Simulation summary

diamond cubic Si in Fd-3m, Bi on Si's site next to interstitial N, charge 0, Cs symmetry, local vibrational mode: the highest of 3 | r2SCAN meta-GGA | proportion of the vibrational mode's kinetic energy localised on the nitrogen of the defect 0.80 | kinetic energy distribution (KED) fraction for one silicon atom 1.71 Å from the defect's nitrogen 0.08 | kinetic energy distribution (KED) fraction for one silicon atom 1.74 Å from the defect's nitrogen 0.07 | kinetic energy distribution (KED) fraction for one silicon atom 1.76 Å from the defect's nitrogen 0.04 | angle between ⟨111⟩ and the displacement of the defect N atom 8 degrees
monoclinic HfO₂ in P2₁/c, defect pair of aluminum substituting for hafnium and nitrogen substituting for oxygen, charge +3, spin 1/2, on the O site with 3 Hf at a mean 2.08 Å, about C1 symmetry, nucleus: Hf with 7 O at 2.05 to 2.29 Å, 3.21 Å from the atom with the most spin | PBEsol on HSE06 geometries (remark: the isotropic part lacks core polarization) | ¹⁷⁷Hf isotropic hyperfine parameter a_iso 32.2 MHz | ¹⁷⁷Hf dipolar HFC A_dip (A∥ = A_iso + 2A_dip) 3.48 MHz
decomposition of surface-bound Ni(CH₃C(O)CHC(CH₂)O) to adsorbed Ni and adsorbed CH₃C(O)CHC(CH₂)O on nickel (111) | harmonic transition-state theory on r2SCAN+rVV10//rev-vdW-DF2 (remark: the same calculation in rev-vdW-DF2 missed its lab check on barriers) | log10 k_fwd (s⁻¹) at 200 °C 3.2 | log10 k_fwd (s⁻¹) at 300 °C 4.9 | log10 k_fwd (s⁻¹) at 400 °C 6.1 | log10 of the reverse reaction rate per site in s⁻¹ at unit coverages and 300 °C 10.3
short-circuited RhAl/KNbO₃/RhAl (001) heterostructure with Rh-terminated RhAl and with KNbO₃ in the tetragonal P4mm phase, 17 cation layers, KO-terminated, CsCl-type RhAl strained to match the film, abrupt interfaces, single domain, layers numbered from the interface the polarization points away from | r2SCAN+rVV10 (remark: not checked against measurements; the electrode is strained by up to 5.6%) | out-of-plane polar shift between the cation and anion sublattices at cation layer 1 0.37 Å | out-of-plane polar shift between the cation and anion sublattices at cation layer 2 0.05 Å | out-of-plane polar shift between the cation and anion sublattices at cation layer 3 0.09 Å | out-of-plane polar shift between the cation and anion sublattices at cation layer 4 0.10 Å | out-of-plane polar shift between the cation and anion sublattices at cation layer 5 0.06 Å | out-of-plane polar shift between the cation and anion sublattices at cation layer 6 0.10 Å